{"compound": "rhombohedral ZnBe3S2Se2", "space_group": "No. 160", "system": "-4.5% equibiaxial strain in (0001)", "method": "TM", "energy relative to the unstrained cell [meV/atom]": 41.22, "mean in-plane stress, positive in tension [GPa]": -9.348}
{"compound": "tetragonal La2O2Se", "space_group": "No. 139", "system": "-1% equibiaxial strain in (001)", "method": "PBEsol", "energy relative to the unstrained cell [meV/atom]": 2.470, "mean in-plane stress, positive in tension [GPa]": -1.897}
{"compound": "chalcostibite CuSbS2", "space_group": "Pnma", "system": "-1% uniaxial strain along [001]", "method": "r2SCAN", "energy relative to the unstrained cell [meV/atom]": 0.352, "uniaxial stress, positive in tension [GPa]": -0.545}
{"compound": "tetragonal NbN", "space_group": "No. 109", "system": "+1.2% equibiaxial strain in (001)", "method": "CHGNet 0.3.0+D3(BJ) (machine-learned potential)", "energy relative to the unstrained cell [meV/atom]": 3.651, "mean in-plane stress, positive in tension [GPa]": 4.078}
{"compound": "A15 AlV3", "system": "under uniaxial strain of -0.75% in the [110] direction", "method": "MACE-MPA-0 (machine-learned potential)", "energy relative to the unstrained cell [meV/atom]": 0.005, "uniaxial stress, positive in tension [GPa]": -0.272}
{"compound": "cubic Na3TeF", "space_group": "No. 221", "system": "under uniaxial strain of +3.6% in the [111] direction", "method": "PET-OMAD-S (machine-learned potential)", "energy relative to the unstrained cell [meV/atom]": 3.706, "uniaxial stress, positive in tension [GPa]": 1.581}
{"compound": "trigonal ZrCs2Cl6", "space_group": "No. 164", "system": "under uniaxial strain of +1% in the [1-100] direction", "method": "MS1", "energy relative to the unstrained cell [meV/atom]": 0.122, "uniaxial stress, positive in tension [GPa]": 0.200}
{"compound": "BeZnSeTe", "space_group": "Pmm2", "system": "+1% uniaxial strain along [001]", "method": "PBEsol", "energy relative to the unstrained cell [meV/atom]": 0.371, "uniaxial stress, positive in tension [GPa]": 0.638}
{"compound": "trigonal ordered GaAs0.5Sb0.5", "space_group": "No. 156", "system": "under uniaxial strain of +1.2% in the [11-20] direction", "method": "PBEsol", "energy relative to the unstrained cell [meV/atom]": 0.898, "uniaxial stress, positive in tension [GPa]": 1.009}
{"compound": "trigonal PbMg2S3", "space_group": "No. 164", "system": "(0001) biaxial strain, ε_∥ = +2%, ε_⊥ = 0", "method": "PBEsol", "energy relative to the unstrained cell [meV/atom]": 7.408, "mean in-plane stress, positive in tension [GPa]": 2.921}
{"compound": "rhombohedral TeS2", "space_group": "No. 166", "system": "(0001) biaxial strain, ε_∥ = -3%, ε_⊥ = 0", "method": "vdW-DF3-opt2", "energy relative to the unstrained cell [meV/atom]": 17.75, "mean in-plane stress, positive in tension [GPa]": -4.069}
{"compound": "GaSb", "system": "+1.5% equibiaxial strain in (110)", "method": "PET-OMat-S+D3(BJ) (machine-learned potential)", "energy relative to the unstrained cell [meV/atom]": 4.396, "mean in-plane stress, positive in tension [GPa]": 1.580}
{"compound": "zinc-blende GaN", "system": "under uniaxial strain of +2.25% in the [111] direction", "method": "PET-OMat-S (machine-learned potential)", "energy relative to the unstrained cell [meV/atom]": 5.957, "uniaxial stress, positive in tension [GPa]": 7.350}
{"compound": "monoclinic IrCdRbBr4Cl2", "space_group": "No. 5", "system": "+2.4% equibiaxial strain in (100)", "method": "PBEsol", "energy relative to the unstrained cell [meV/atom]": 2.269, "mean in-plane stress, positive in tension [GPa]": 0.461}
{"compound": "tetragonal LiO", "space_group": "No. 136", "system": "(001) biaxial strain, ε_∥ = -3%, ε_⊥ = 0", "method": "PET-MAD-S 1.6 (machine-learned potential)", "energy relative to the unstrained cell [meV/atom]": 5.690, "mean in-plane stress, positive in tension [GPa]": -3.292}
{"compound": "cristobalite-type AlPO4", "space_group": "No. 82", "system": "-2% equibiaxial strain in (001)", "method": "LDA", "energy relative to the unstrained cell [meV/atom]": 1.708, "mean in-plane stress, positive in tension [GPa]": -0.582}